## oxygen vacancy in amorphous indium–gallium–zinc oxide (In:Ga:Zn atomic ratio 1:4:1), independent structural model 1 with 174 atoms
HSE06 (relaxed in HSE06) + transition-state theory with r2SCAN prefactors results
remark: a learned potential made the glass; not checked against measurements; corrected for the glass's own relaxation; a lower path may be missing
log10 of the defect diffusion coefficient in cm²/s for charge state +2 at 100 °C: -33.2
log10 of the defect diffusion coefficient in cm²/s for charge state +2 at 200 °C: -26.8
log10 of the defect diffusion coefficient in cm²/s for charge state +2 at 300 °C: -22.7
log10 of the defect diffusion coefficient in cm²/s for charge state +2 at 400 °C: -19.7

## formation of the SiCl(SH)⁺/Cl⁻ ion pair in electron collisions with free SiCl$_2$(SH) molecules
r2SCAN-D4//ωB97X-D3(BJ) results
remark: not checked against measurements
thermochemical reaction threshold ΔE(0 K): 8.35 eV

## clean Rh(111), Br atom (bonded to 3 Rh of the surface) of reacted HBr (split into Br (on Rh) and H (on Rh)), surface coverage 1.01 nm⁻²
RPBE ΔSCF on r2SCAN+rVV10 geometries results
remark: other products may be lower
binding energy of the Br 3d5/2 photoemission line (zero at the Fermi level, calibrated using one measured line): 69.20 eV

## amorphous InGaZnO4, O atom (bonded to 2 In and 1 Zn; 3.76 Å from the defect) at an O vacancy (charge +2; the missing O was bonded to 1 In, 1 Ga and 1 Zn; nearest metals Zn at 2.3 Å, In at 2.6 Å, Ga at 2.7 Å, Zn at 3.2 Å and In at 3.4 Å)
HSE06 on r2SCAN geometries results
remark: such values missed their lab check; a learned potential made the glass
¹⁷O quadrupole coupling constant (C_Q): 5.75 MHz

## sinoite (Si$_2$ON$_2$), Mo atom occupying a Si lattice site, chemical potentials referenced to the elemental phases
rev-vdW-DF2 with HSE06 band edges results
remark: not checked against measurements
formation energy (E$_F$ = E$_g$/2): 4.76 eV
favored charge state for the Fermi level at the gap center: 0.00 e

## OH-terminated a-SiO$_2$ with 5.5 HCl/nm² adsorbed (rearranged structure), simulation cell with a 1.45 nm² cross-section parallel to the surface
r2SCAN+rVV10 results
remark: a rebuilt layer, which a real surface needn't reach; one patch of a glass that a learned potential made
vacuum level offset between the modified and unmodified surfaces (modified minus unmodified), referenced to the bulk-like region of the slab: 1.06 eV

## the reaction O2* → 2 O* on Ru(0001) precovered with 1.3 dmbd per nm², 1.59 nm² cell, dmbd: 2,3-dimethylbutadiene
rev-vdW-DF2 results
TS bond distance of the cleaving O–O bond: 1.56 angstrom
magnitude of the imaginary frequency at the transition state in the rigid-slab approximation: 434 cm⁻¹
q$_{ads}$(TS), net Bader charge: -0.95 e
zero-point energy correction to the forward activation energy: -0.03 eV

## adsorbed O$_3$ on clean InP(110), associative (non-dissociative) adsorption at 0.68 nm⁻²
r2SCAN+rVV10 results
remark: this method missed its lab check; at best metastable, as a reacted form is lower in r2SCAN+rVV10
adsorption energy, negative when adsorption is favourable: -1.54 eV

## splitting of surface-bound SiH$_3$OCH(CH$_2$N(CH$_3$)$_2$)(CH$_3$) into surface-bound SiH$_2$OCH(CH$_2$N(CH$_3$)$_2$)(CH$_3$) and one hydrogen adatom on the Ni-terminated (100) face of δ-phase Ni$_2$Si (unit cell with b < a < c)
harmonic transition-state theory on r2SCAN+rVV10//rev-vdW-DF2 results
remark: the same calculation in rev-vdW-DF2 missed its lab check on barriers; it probably has a faster way to split
log10(k$_f$/s⁻¹) at 200 °C: 13.0
log10(k$_f$/s⁻¹) at 300 °C: 13.1
log10(k$_f$/s⁻¹) at 400 °C: 13.1
log10 of the reverse rate constant in s⁻¹ at 300 °C, per site at unit coverages: 12.1
log10 of the reactive sticking coefficient at 300 °C: 0.0

## non-crystalline In–Ga–Zn oxide with [In]:[Ga]:[Zn] = 1:2:1, O atom (neighbours Ga at 1.82 Å (which has 4 O), Ga at 1.89 Å (5 O), In at 2.09 Å (5 O); 2.66 Å from the defect) at an O vacancy (charge 0; the missing O was bonded to 1 In, 2 Ga and 1 Zn; nearest metals Ga at 1.6 Å, In at 1.7 Å, Ga at 2.5 Å, Zn at 2.6 Å and In at 3.8 Å)
LAK on r2SCAN geometries results
remark: such values missed their lab check; a learned potential made the glass
¹⁷O quadrupole coupling constant (C_Q): 5.55 MHz
electric field gradient asymmetry parameter: 0.37

## H-covered Si(100)-(2×1) at 1 ML (one H per dimer atom), reaction Si-H* + AlMe3 → Si-AlMe2* + CH4 (ligand exchange on a hydrogen-ended surface), cell cross-section 1.18 nm² parallel to the surface
ωB97M-V//r2SCAN+rVV10 results
remark: not checked against measurements
adsorption energy of the reactant before it reacts (negative values mean binding): -0.54 eV
reaction energy with both reactants and products at infinite separation: -0.64 eV
reaction energy from separated reactants to adsorbed products, before desorption: -0.88 eV
E$_{des}$ (product): 0.24 eV

## S at the coincidence interface of Rh(111) with β-Si3N4(0001), substituting on the most compressed Rh site, one solute atom per 1.56 nm², matched at 25:3 surface cells, rotated by 30°, Si3N4 strained by 2% and 2%
r2SCAN results
remark: not checked against measurements; an idealized interface, with no sites tried inside the Si3N4; the solute relaxes over 1 Å off that site
ΔE$_{seg}$ (bulk Rh substitutional reference, negative = exothermic segregation): -0.81 eV